C2 Hf1 Sc3 Sn2 (space group P3m1, #156) by PBEsol (remark: without LO-TO splitting) → top zone-centre optical mode 545 cm⁻¹
Cu1 Ta1 (space group P4/nmm, #129) by PET-MAD-S 1.6 (machine-learned potential) (remark: without LO-TO splitting) → top zone-centre optical mode 229 cm⁻¹
O3 U1 (space group P212121, #19), (100) facet, 5.2 Å thick film by HSE06 → conduction band minimum below the vacuum level 4.6 eV
B2 PdIn, point defect Mn_{Pd}, substitution level 1/16 by PBEsol → DOS near E_F (about ±0.4 eV) 0.387 states/eV per atom, degree of spin polarisation around E_F -9.12 %, max. atomic spin moment m_s 3.036 Bohr magnetons
As2 Te3, neutral point defect V_{As} in a sheet, calculated in a cell of 35 atoms by HSE06 → WF 5.3 eV
Sc4Pt2CuZn, (11-20) film, about 9 Å thick ({110} on the underlying cubic axes) by MVS → WF 3.7 eV
Cu1 Pd2 Ta1 (space group I4/mmm, #139), neutral point defect V_{Pd}, 32 atoms per supercell, pure elements as reference by r2SCAN+D3(BJ)-ATM → formation energy E_f 2.7 eV
In1 Rh4 Sn6 (space group I-42m, #121), (001) facet, 4.8 Å thick film by WC → WF 4.4 eV
B3 BeTe by SOGGA11-X → calculated largest gap near E_F 4.583 eV, calculated highest occupied to lowest unoccupied eigenvalue gap 4.583 eV [measured: band gap = 2.8 eV (indirect)]
Al2 As2 Ga1 P1 (space group Immm, #71), (001) facet, 5.7 Å thick film by PBEsol → γ_surf 1.0 J/m²
ordered W0.25Mo0.75Se1.75Te0.25 (space group Pm, #6) by evGW0@PBEsol → calculated largest gap near E_F 1.216 eV, calculated highest occupied to lowest unoccupied eigenvalue gap 1.216 eV
C1 Mo3 N5 Nb3 (space group P3m1, #156) by rMS-RPBEl → DOS near E_F (about ±0.4 eV) 0.447 states/eV per atom
CoPd2 (space group Immm), (001) surface, 4.0 Å film by PBEsol → average nearest-neighbour interatomic distance 2.569 angstrom, slab thickness d between the centres of the outermost atoms 2.546 angstrom, shortest nearest-neighbor distance 2.546 angstrom
Ga9 Sc2 Ti1 (space group P4/mmm, #123), point defect Si_{Ga} (site 4 of 4), substitution level 1/18 by vdW-DF2 → DOS near E_F (about ±0.4 eV) 0.439 states/eV per atom
Al2 As3 Ga1 (space group P3m1, #156), (11-20) facet, 4.0 Å thick film by PBEsol → γ_surf 0.6 J/m²
VTa3NbC5 (space group R3m), neutral V-on-Nb antisite, 40-atom cell by r2SCAN → average outward relaxation of the first-neighbor shell around the defect -0.051 angstrom, largest displacement of a host atom 0.136 angstrom